Q: What does HSE06 on r2SCAN geometries give for an O atom (bonded to 1 In and 2 Zn at 1.85 to 2.04 Å) in low-density amorphous InGaZnO₄ (5.24 g/cm³) (quenched, defect-free, sample ID 4) (remark: such values missed their lab check; a learned potential made the glass)?
A: The quadrupole coupling C_Q of ¹⁷O is 4.56 MHz.